VPd5Pt4 [C2/m] by r2SCAN (remark: metallic, and in good metals electrons carry most of the heat) -> Pugh's ratio B/G 2.88, longitudinal sound velocity 4.57 km s⁻¹, shear sound velocity 2.23 km s⁻¹, mean acoustic wave velocity 2.50 km s⁻¹, Debye temperature 303 K, κ_L,min 0.83 W m⁻¹ K⁻¹